Calculated properties

compound, symmetry, case, theory, remark, isotropic ³¹P hyperfine coupling constant [MHz], axial hyperfine parameter b of phosphorus-31 (with A∥ = a + 2b) [MHz]
zinc-blende GaP, F-43m, "P on Ga's site, charge +1, spin 1/2, about C3v symmetry, nucleus: P with 4 P at 2.25 to 2.57 Å, part of the defect, 2.57 Å from the atom with the most spin", HSE06, the isotropic part lacks core polarization, 2267, 28.7